At the HSE06 level, technetium on the zirconium site in monoclinic zirconium(IV) oxide (charge +1, spin 1, about C1 symmetry, nucleus: O with 1 Tc at 2.09 Å and 3 Zr at 2.19 to 2.34 Å, 2.09 Å from the atom with the most spin) shows an isotropic ¹⁷O HFCC of -2.34 MHz, a ¹⁷O anisotropic HFCC A_aniso (A∥ = A_iso + 2A_aniso) of 3.27 MHz, a nuclear quadrupole coupling constant of ¹⁷O of -3.90 MHz, an electric field gradient asymmetry parameter of 0.33, a net unpaired spin inside the atomic Voronoi polyhedron of 0.050 electrons and a spin-up minus spin-down s occupation in the atom's PAW sphere of 0.001 electrons.
At the r2SCAN+rVV10 level, a free-standing (0001) film of 7 cation layers cut from wurtzite (P63mc) ZnO (2×2 cell, with 2 × (OH⁻ added on the positive face and H⁺ added on the negative face), doped with 1 Ca for Zn per 36 Å² cell, dopants in the outermost cation layer at the polarization's positive face) (remark: not checked against measurements) shows a solution energy (taking up rock-salt CaO and giving off wurtzite ZnO) of -0.462 eV per Ca.
At the r2SCAN ΔSCF on r2SCAN+rVV10 geometries level, a surface N atom (bonded to 3 H and Si; donating an H bond to Cl, donating an H bond to N; level with the adsorbate-free surface's top heavy atom) beside reacted HCl (split into Cl (with no bond to the surface) and H (on N)) on (101) face of alpha-cristobalite (SiO₂) bearing 4.9 NH₂ groups per square nanometer (at a coverage of 0.61/nm²) (remark: its lab check passed, but had no case like this; one of several forms of this termination; the surface is metastable, as it has a lower form; other products may be lower) shows a BE(N 1s) relative to E_vac of the surface prior to adsorption (single-line experimental calibration) of 405.14 eV.
At the HSE06 ΔSCF on r2SCAN geometries level, an In atom (neighbours O at 2.09, 2.10, 2.14, 2.18, 2.26 and 2.36 Å; nearest metal Ga at 2.92 Å) in amorphous In-Ga mixed oxide with a molar In-to-Ga ratio of 1:2 (non-defective cell, melt-quench realization 8) (remark: not checked against measurements; a learned potential made the glass) shows a ΔBE(In 3d) relative to the In mean in the defect-free film of -0.31 eV.
At the r2SCAN level, the complex formed by aluminum on the hafnium site and sulfur on the oxygen site in monoclinic hafnium(IV) oxide (defect charge -1, O site with CN = 4, host d(O–Hf) = 2.14–2.25 Å) (remark: such values missed their lab check, which had only other elements; the frozen core may make Hf's shifts 10 to 20% too large) shows an initial-state Hf 4f core-level binding energy shift relative to the pristine crystal for an atom 3.1 Å from the defect center of -0.33 eV, an initial-state Hf 4f core-level binding energy shift relative to the pristine crystal for an atom 3.2 Å from the defect center of -0.49 eV, an initial-state Hf 4f core-level binding energy shift relative to the pristine crystal for an atom 3.4 Å from the defect center of -0.25 eV, an initial-state Hf 4f core-level binding energy shift relative to the pristine crystal for an atom 3.7 Å from the defect center of -0.34 eV and an initial-state Hf 4f core-level binding energy shift relative to the pristine crystal for an atom 4.1 Å from the defect center of -0.38 eV.
At the r2SCAN level, brittle cleavage on a (111) plane containing an interstitial hydrogen layer in elemental rhodium (Fm3̄m) (31.98 H atoms/nm² (2 per primitive in-plane cell), charge-neutral supercell, cleavage plane between atomic layers 2.19 Å apart, H in the crystal prior to cleavage) (remark: the guests' form in the crystal is probably only metastable) shows a Bader charge on H of -0.08 e, a nearest H–Rh separation of 1.958 Å and an elongation along the sheet normal of 0.56 Å.
At the DD-r2SCAN level, Mn on Si's site in 3C-SiC (F-43m) (net spin 2 μB at charge +1 and 3 μB at charge 0) shows a (0/+) level relative to the valence band maximum of 1.31 eV and a (0/+) level's depth below the conduction band minimum of 1.30 eV.
At the HSE06//r2SCAN+rVV10 level, AlN(10-10), with one OH on each top Al and one H on each top N, after replacing 4.3 OH per nm² by Br (0.93 nm² cell) (remark: the starting surface has a lower form) shows a modification-induced vacuum level shift, measured against the potential deep inside the slab of 1.03 eV.
According to r2SCAN+rVV10, the reaction Si-O + H2S → Si-SH + H-O of one molecule with one Si-O bond in PSG with a 1:8 P:Si atomic ratio (modeled as Si₃₂P₄O₇₄) (scission of one 1.63 Å bond chosen for its low-energy product, with 4 O around the attacked silicon and 2 Si subtending 137° at the leaving oxygen) (remark: this method missed its lab check on reaction energies; the glass is a bond-switching model) has a ΔrG at 25 °C and gas partial pressures of 1 bar each of 0.67 eV, a ΔrG at 400 °C and gas partial pressures of 1 bar each of 1.26 eV and a ΔrG at 900 °C and gas partial pressures of 1 bar each of 1.99 eV.
At the G0W0@ωB97X-D3(BJ)//ωB97X-D3(BJ) level, gaseous Ni(CO)(PMe3) (name: carbonyl(trimethylphosphine)nickel) (remark: not checked against measurements) shows an ionisation energy of occupied level 1, counted from the highest, degenerate levels grouped of 6.1 eV, an ionisation energy of occupied level 2, counted from the highest, degenerate levels grouped of 6.3 eV, an ionisation energy of occupied level 3, counted from the highest, degenerate levels grouped of 6.8 eV, an ionisation energy of occupied level 4, counted from the highest, degenerate levels grouped of 10.1 eV, an ionisation energy of occupied level 5, counted from the highest, degenerate levels grouped of 12.4 eV and an ionisation energy of occupied level 6, counted from the highest, degenerate levels grouped of 14.2 eV.
At the harmonic transition-state theory on optB88-vdW//rev-vdW-DF2 level, the reaction Si₃H₈* + I* -> SiH₃SiH₂SiH₂* + HI* on silicon-terminated TaSi₂(101̄2) precovered with 6.5 I/nm² (slab area 1.53 × 10⁻¹⁴ cm² per cell) (remark: the same calculation in rev-vdW-DF2 missed its lab check on clean surfaces' barriers; the surface itself rearranges; an adsorbed state may be short-lived; the barrier may be too high, as the path starts above the reactants' lowest state; the layer rearranges into a higher form than its reference, and a lower one may exist; the search may have missed a lower arrangement of the layer; a lower path, on which other bonds change too, may exist) shows a common logarithm of the rate constant of the back reaction in s⁻¹ per site, at 300 °C and unit coverages of -0.2.
At the r2SCAN level, an extra Ti atom in amorphous SiOₓ with x = 1.5 (mean over cells' lowest sites) (remark: not checked against measurements; the glass is a bond-switching model; charge or spin leaves the guest in some cells) shows a (+/2+) level relative to the valence band maximum of 0.68 eV and a (0/+) level relative to the valence band maximum of 1.62 eV.